First-principles data

We ran r²SCAN-D4//PBE0-D3(BJ) on the gas-phase reaction Ru(CO)4(SMe2) → Ru(CO)4 + Me2S (remark: this method missed its lab check) and found that its bond strength as the dissociation enthalpy at T = 298 K is 118.9 kJ mol⁻¹.
When the gas-phase reaction AlMe3(thf) → AlMe3 + THF (thf: tetrahydrofuran) is calculated with ωB97M-V//PBE0-D3(BJ) (remark: this method missed its lab check), the bond strength as the dissociation enthalpy at T = 298 K is 95.4 kJ mol⁻¹, the free energy change ΔG for the reaction at 298 K, 1 bar is 45 kJ mol⁻¹, the free energy change ΔG for the reaction at 500 K, 1 bar is 11 kJ mol⁻¹ and the free energy change ΔG for the reaction at 700 K, 1 bar is -21 kJ mol⁻¹.
When the gas-phase reaction TaCl5(CO) → TaCl5 + CO is calculated with ωB97M(2)//PBE0-D3(BJ) (remark: not checked against measurements), the bond strength as the dissociation enthalpy at T = 298 K is 38.6 kJ mol⁻¹.
When the gas-phase reaction InCl2I → InClI + Cl is calculated with ωB97M(2)//PBE0-D3(BJ) (remark: not checked against measurements), the bond strength as the dissociation enthalpy at T = 298 K is 357.5 kJ mol⁻¹.
We ran PBE0-D3(BJ) on the gas-phase reaction Zr(NMe2)3(NEt2) → Zr(NMe2)3 + NEt2 (remark: not checked against measurements) and found that its bond strength as the dissociation enthalpy at T = 298 K is 351.0 kJ mol⁻¹ and its reaction entropy at a temperature of 298 K and a pressure of 1 bar is 190 J/(mol K).
When the gas-phase reaction GeMe2 → GeMe + Me is calculated with ωB97M-V//PBE0-D3(BJ) (remark: a structure keeps a stray imaginary mode), the bond strength as the dissociation enthalpy at T = 298 K is 266.8 kJ mol⁻¹, the free energy change ΔG for the reaction at 298 K, 1 bar is 225 kJ mol⁻¹, the free energy change ΔG for the reaction at 500 K, 1 bar is 195 kJ mol⁻¹ and the free energy change ΔG for the reaction at 700 K, 1 bar is 165 kJ mol⁻¹.
When the gas-phase reaction GaMe3(AsH3) → GaMe3 + AsH3 is calculated with CCSD(T)//PBE0-D3(BJ), the bond strength as the dissociation enthalpy at T = 298 K is 22.9 kJ mol⁻¹.
We ran ωB97M-V//PBE0-D3(BJ) on the gas-phase reaction Zr(NMe2)3(hfac) → Zr(NMe2)3 + hfac (hfac: hexafluoroacetylacetonato) (remark: not checked against measurements) and found that its bond strength as the dissociation enthalpy at T = 298 K is 535.6 kJ mol⁻¹, its free energy change ΔG for the reaction at 298 K, 1 bar is 472 kJ mol⁻¹, its free energy change ΔG for the reaction at 500 K, 1 bar is 426 kJ mol⁻¹ and its free energy change ΔG for the reaction at 700 K, 1 bar is 381 kJ mol⁻¹.
We ran PBE0-D3(BJ) on the gas-phase reaction CHF3 → CHF2 + F and found that its bond strength as the dissociation enthalpy at T = 298 K is 514.6 kJ mol⁻¹ and its reaction entropy at a temperature of 298 K and a pressure of 1 bar is 155 J/(mol K).
We ran PBE0-D3(BJ) on the gas-phase reaction ScCl2(OiPr) → ScCl2 + OiPr (remark: not checked against measurements) and found that its bond strength as the dissociation enthalpy at T = 298 K is 477.7 kJ mol⁻¹ and its reaction entropy at a temperature of 298 K and a pressure of 1 bar is 159 J/(mol K).
When the gas-phase reaction ZnCl2(NMe3) → ZnCl2 + NMe3 is calculated with r²SCAN-D4//PBE0-D3(BJ) (remark: not checked against measurements), the bond strength as the dissociation enthalpy at T = 298 K is 102.7 kJ mol⁻¹.
We ran ωB97M-V//PBE0-D3(BJ) on the gas-phase reaction SnH3(CF3) → SnH2(CF3) + H and found that its bond strength as the dissociation enthalpy at T = 298 K is 317.9 kJ mol⁻¹, its free energy change ΔG for the reaction at 298 K, 1 bar is 280 kJ mol⁻¹, its free energy change ΔG for the reaction at 500 K, 1 bar is 254 kJ mol⁻¹ and its free energy change ΔG for the reaction at 700 K, 1 bar is 228 kJ mol⁻¹.
When the gas-phase reaction HfBr(NMe2)3 → HfBr(NMe2)2 + NMe2 is calculated with ωB97M-V//PBE0-D3(BJ) (remark: not checked against measurements), the bond strength as the dissociation enthalpy at T = 298 K is 405.2 kJ mol⁻¹, the free energy change ΔG for the reaction at 298 K, 1 bar is 344 kJ mol⁻¹, the free energy change ΔG for the reaction at 500 K, 1 bar is 301 kJ mol⁻¹ and the free energy change ΔG for the reaction at 700 K, 1 bar is 259 kJ mol⁻¹.
We ran ωB97M(2)//PBE0-D3(BJ) on the gas-phase reaction TeH(NEt2) → TeH + NEt2 (remark: not checked against measurements; spin-orbit coupling is treated only roughly) and found that its bond strength as the dissociation enthalpy at T = 298 K is 171.0 kJ mol⁻¹.
We ran PBE0-D3(BJ) on the gas-phase reaction TaCl4I → TaCl3I + Cl and found that its bond strength as the dissociation enthalpy at T = 298 K is 347.3 kJ mol⁻¹ and its reaction entropy at a temperature of 298 K and a pressure of 1 bar is 150 J/(mol K).
We ran r²SCAN-D4//PBE0-D3(BJ) on the gas-phase reaction WF5(NHMe) → WF5 + NHMe (remark: not checked against measurements) and found that its bond strength as the dissociation enthalpy at T = 298 K is 332.5 kJ mol⁻¹.